DFT results

[r2SCAN meta-GGA] Hf₂VN₄ [Pnma]: heat of formation = -1.46 eV/atom
[r2SCAN meta-GGA] Zn₂RhIr₃S₈ [P4̄3m]: volume = 17.8 Å3/atom
[r2SCAN meta-GGA] Al₂Ge₂O₇ [P1̄]: modulus of rigidity = 138 GPa, Young's modulus of elasticity = 347 GPa
[r2SCAN meta-GGA] K₅Ni₄Fe₂O₁₆ [P3̄m1]: D_calc = 3.21 g cm⁻³, decomposition energy ΔEd (compound minus competing phases) = 39 meV per atom, cohesive energy Ec = 4.20 eV/atom, electronic density of states at the Fermi level N(EF) = 0.29 per eV per atom
[r2SCAN+U] CrVF5 [C2/c]: computed E_gap = 1.27 eV
[r2SCAN meta-GGA] Sn2TcO6 [Pbcn]: heat of formation = -1.76 eV/atom
[r2SCAN meta-GGA] CuHfVO₅ [P1̄]: D_calc = 7.49 g cm⁻³, decomposition energy ΔEd (compound minus competing phases) = 63 meV per atom, cohesive energy Ec = 6.21 eV/atom, electronic density of states at the Fermi level N(EF) = 0.09 per eV per atom
[HSE06 hybrid DFT] Ni₃CoO₄ [Cmmm]: Young's modulus E from the HSE06 hybrid functional = 258 GPa, shear modulus calculated with the HSE06 hybrid functional = 100 GPa, bulk modulus = 207 GPa